[rMS-RPBEl] Mg₂PbSe₂Te (P3m1, #156): energy of formation = -0.85 eV/atom
[DFT (r2SCAN)] Cl₆CsHgIn (P312, #149) (remark: doubtful): hole mass (harmonic mean over directions) = 4.699 m_e
[PET-OMat-S (machine-learned potential)] Al₅FeV₂ (Cmmm, #65), pressure: 5 GPa: volume = 13.7 Å³/atom
[WC] AgBrSrTe (P4/nmm, #129): mean electron mass = 0.17 m_e